MACE-MPA-0 (machine-learned potential) run on Mg₄La₄BiSb₃O₂ (No. 38) finished: GH = 28.71 GPa, E_VRH = 74.00 GPa, ω_max(Γ) of the simulation cell = 274.5 cm-1, energy relative to the composition-weighted average of Mg₂La₂Sb₂O and Mg₂La₂Bi₂O in their I4/mmm forms = 4.034 meV per atom, isotropic Poisson ratio (VRH) = 0.289, polycrystalline longitudinal elastic wave velocity vl = 3.952 km/s
TPSS run on Hf₃ZrTaS₁₀ (No. 156) finished: density of states N(E) averaged over approximately EF ± 0.4 eV = 0.222 states/eV per atom
PBEsol run on Co₃Ni₅ (No. 10) finished: mean separation ⟨d⟩ between nickel and its 12 closest neighbors = 2.452 Å
HISS run on Si (P21/m), (001) surface, 15.7 Å film, hydrogen-capped finished: calculated electronic band gap = 1.17 eV; vs expt.: bulk Si (Fd-3m): band gap = 1.11 eV (indirect)
HSEsol run on MgLaZnIn (No. 216), (110) face, 5.1 Å thick finished: calculated electronic band gap = 0.00 eV
r2SCAN run on Rh₃Co (No. 194) finished: lattice parameter a = 5.335 Å, lattice parameter c = 4.293 Å
SG4 run on Zr₂Nb (No. 129), neutral Zr vacancy (V_Zr) (13-fold site), 24 atoms per supercell finished: density of states N(E) averaged over approximately EF ± 0.4 eV = 1.446 states/eV per atom
PBEsol run on LaRhSi₂ (No. 63), (001) face, 8.4 Å thick finished: nearest-neighbor distance averaged over all atoms = 2.568 Å, slab thickness between the outermost nuclei = 6.314 Å, minimum atomic pair distance r_min = 2.357 Å
PBEsol run on Ag5In (R3m) (remark: doubtful) finished: density of states N(E) averaged over approximately EF ± 0.4 eV = 0.245 states/eV per atom
MACE-MPA-0 (machine-learned potential) run on AgCuTeO (No. 129) finished: GH = 16.18 GPa, E_VRH = 43.47 GPa, elastic stiffness coefficient c11 = 105.9 GPa, elastic stiffness coefficient c12 = 75.28 GPa, elastic stiffness coefficient c13 = 26.85 GPa, elastic stiffness coefficient c33 = 37.44 GPa
SOGGA run on FrAgSnF₆ (No. 149) finished: mean atomic volume = 21.9 Å³/atom
optB88-vdW run on β-Li3TaO4 (C2/c), Ru substituting for Ta, 1 in 4 finished: M_tot per cell = 3.001 Bohr magnetons, maximum atom-resolved spin moment = 1.891 Bohr magnetons